DFT results

With r²SCAN, we obtain for chalcopyrite AgGaTe₂ a lattice thermal conductivity in its best direction at 300 K by the Boltzmann equation in r2SCAN of 1.73 W/(m K).